DFT results

r²SCAN run on Ga2InN3(10-10) slab in P-3m1, #164, 8.0 Å film finished: work function = 4.67 eV
PBE run on CaSb2(010) slab in P2_1/m, #11, 8.6 Å film finished: work function = 3.78 eV